| compound | method | remark | harmonic free energy of adsorption at 10 Pa (200 °C) [eV] | harmonic free energy of adsorption at 10 Pa (300 °C) [eV] | harmonic free energy of adsorption at 10 Pa (400 °C) [eV] |
|---|---|---|---|---|---|
| SiH3N(C(CH3)(NCH3))(CH3)* on Ru(10-15) | RPBE//rev-vdW-DF2 | the same calculation in rev-vdW-DF2 missed its lab check on binding energies | -0.91 | -0.56 | -0.22 |
| HI(ads) on Rh(111) | optB88-vdW//rev-vdW-DF2 | the same calculation in rev-vdW-DF2 missed its lab check on binding energies; some starts fell apart, so it may be short-lived | 0.27 | 0.48 | 0.68 |
| atomic fluorine adsorbed on molybdenum (321) | RPBE//rev-vdW-DF2 | the same calculation in rev-vdW-DF2 missed its lab check on binding energies | -4.34 | -4.13 | -3.92 |
| Si2H6 adsorbed on Si-terminated TiSi2(111) (Strukturbericht C54) | r2SCAN+rVV10//rev-vdW-DF2 | the same calculation in rev-vdW-DF2 missed its lab check on binding energies; some starts fell apart, so it may be short-lived | 0.55 | 0.78 | 1.02 |
| adsorbed cyclo-CH2CH2CH2CHCH on the (211) surface of iridium | RPBE//rev-vdW-DF2 | the same calculation in rev-vdW-DF2 missed its lab check on binding energies | 0.28 | 0.56 | 0.83 |
| HCN on Si-terminated tetragonal MoSi2(112) | optB88-vdW//rev-vdW-DF2 | the same calculation in rev-vdW-DF2 missed its lab check on binding energies; the surface itself rearranges | -0.30 | -0.03 | 0.23 |
| AlClI2 adsorbed on Al/Co-terminated CoAl(110) | rev-vdW-DF2 | this method missed its lab check on binding energies; an adsorbate has partly split; some starts fell apart, so it may be short-lived | -2.14 | -1.87 | -1.59 |
| ScI3 adsorbed on Al/Sc-terminated Al3Sc(111) | rev-vdW-DF2 | this method missed its lab check on binding energies | -2.18 | -1.90 | -1.63 |
| Ni(CH2CHCH2)Cp adsorbed on Ni-terminated δ-Ni2Si(100) (axes b < a < c) | rev-vdW-DF2 | this method missed its lab check on binding energies | -1.83 | -1.53 | -1.23 |
| CH3NH2/NiSi2(111) (Si-terminated) | optB88-vdW//rev-vdW-DF2 | the same calculation in rev-vdW-DF2 missed its lab check on binding energies | 0.18 | 0.42 | 0.66 |
| SiCl2I2(ads) on TiSi(210) (Si-term., b < c < a) | r2SCAN+rVV10//rev-vdW-DF2 | the same calculation in rev-vdW-DF2 missed its lab check on binding energies; an adsorbate has partly split; some starts fell apart, so it may be short-lived | -0.61 | -0.35 | -0.09 |
| Al(CH3)2F/Al3Ti(110) (Al-terminated) | r2SCAN+rVV10//rev-vdW-DF2 | the same calculation in rev-vdW-DF2 missed its lab check on binding energies; some starts fell apart, so it may be short-lived | -0.22 | 0.05 | 0.32 |